Calculated properties

- baddeleyite-type hafnium oxide, H_i–Si_Hf complex, charge +1, C1 symmetry, local vibrational mode: the 4th highest of 6, mainly a stretch of O-Si: DFT-r2SCAN (remark: its lab check passed, but had no case like this) ²⁸Si→³⁰Si isotope shift of the harmonic frequency for the defect's Si atom -5.0 cm-1, ¹⁶O → ¹⁸O isotope shift of the harmonic frequency for an O atom 1.64 Å from the defect Si atom -31.3 cm-1
- diamond cubic Si (Fd-3m), B on Si's site next to interstitial O, charge -1, C1 but nearly Cs symmetry, local vibrational mode: the 3rd highest of 5: DFT-r2SCAN ¹¹B→¹⁰B isotope shift of the harmonic frequency for the defect's B atom 24.8 cm-1
- alpha-quartz silica, V_Si–F_O complex, charge 0, C1 symmetry, local vibrational mode: the highest of 2, mainly a stretch of O-O, in a phonon gap: DFT-r2SCAN (remark: its lab check passed, but had no case like this) isotopic shift in harmonic frequency when the defect's ¹⁶O is replaced by ¹⁸O -16.0 cm-1, change in harmonic vibrational wavenumber when one ¹⁶O located 1.48 Å from the defect's oxygen is replaced by ¹⁸O -23.9 cm-1
- 4H-silicon carbide, O_i–C_i complex, 4H polytype, charge +1, Cs symmetry, local vibrational mode: the 2nd highest of 4, shared by the defect's C and O: DFT-r2SCAN Δω_harm (¹²C→¹³C at defect C) -17.2 cm-1, isotopic shift in harmonic frequency when the defect's ¹⁶O is replaced by ¹⁸O -3.9 cm-1, ¹²C→¹³C isotope shift of the harmonic frequency for one C atom 1.47 Å from the defect's O -13.3 cm-1